First-principles data

Calculations on GeBi3SbS7 [P3m1] with rVV10 yield a mean electron effective mass of 0.22 electron masses.